Computed values

Si5PC2 (P1), middle pair by GGA-PBE => shortest distance between the two P atoms 3.317 Å